{"compound": "thermal ALD of ScSi on Sc/Si-terminated ScSi(010) (axes c < a < b) from ScI3, then SiH3N(CH3)2", "system": "doses: 10 Pa for 2 s then 100 Pa for 10 s, with 5 s purges", "method": "a mean-field microkinetic model on rev-vdW-DF2 (worse than guessing on published processes)", "remark": "this model missed its lab check; the model has no silicide that is richer in Si; no growth of ScSi, with solid C favoured; that may be false, as this functional puts deposition too far uphill", "net GPC (Sc, 400 °C) [atoms/nm²]": 0.00}